{"formula": "Li4Sc2BiSbS8", "sg": "P-1", "xc": "LAK", "remark": "doubtful: it includes the strain energy of another functional's geometry", "mixing enthalpy with respect to C2/m Li2ScBiS4 and C2/m Li2ScSbS4 [meV atom⁻¹]": 0.972}